Simulation summary

NiCu$_5$S$_4$ (Pmmn) was studied in DFT (r2SCAN), where its ρλ along the worst axis equals 36.0 ×10⁻¹⁶ Ω m². Within DFT (r2SCAN), Mn$_5$GeB$_2$ (I4/mcm) is found to have a ρλ along the worst axis of 19.4 ×10⁻¹⁶ Ω m² and a current spin polarisation P of 13 %. PtY$_2$La (Pnma) was studied in DFT (r2SCAN), where its ρλ along the worst axis equals 52.7 ×10⁻¹⁶ Ω m² and its current spin polarisation P equals 3 %. Within DFT (r2SCAN), PdYSi$_2$ (Pnma) is found to have a ρλ along the worst axis of 26.3 ×10⁻¹⁶ Ω m².